DFT results

Compound; Symmetry; Method; Remark; Formation energy [eV/atom]
AlMgCu₆; P-6m2; PET-OMAD-S (machine-learned potential); -; -0.13
ordered ZrAl₀.₅In₀.₅; Pmmm; PBEsol; -; -0.41
NiMgP; P-6m2; r²SCAN; -; -0.62
Ga3AlN4; R3m; r2SCAN+D3(BJ); -; -0.93
ordered MgHf₀.₅Zr₀.₅Cu₂; P4/mmm; PBEsol; -; -0.16
HfZr2TaN4; P2/m; PBEsol; -; -1.72
NiCoIrTa; I-4m2; PBEsol; -; -0.35
Zr3W2AlC2; P3m1; SevenNet-0 (machine-learned potential); -; -0.30
ScGe₂SbSe₅; P3m1; rVV10; -; -0.61
Ir₂TaMg; I4/mmm; vdW-DF-cx; -; -0.59
Sc₂LaNO₂; P-3m1; HSE06; doubtful: it includes the strain energy of another functional's geometry; -2.71
AgAuK₂S₂; C2/m; WC; doubtful: it includes the strain energy of another functional's geometry; -0.66
Al6N3PAs2; P31m; PBEsol; -; -0.58
NaCdAs; P-6m2; mBEEF; -; -0.34
Cu₈Mn; I4/mmm; MACE-MPA-0 (machine-learned potential); not the ground state; 0.03
ordered FrAuSe₀.₂₅S₀.₇₅; Imm2; r2SCAN+rVV10; -; -0.87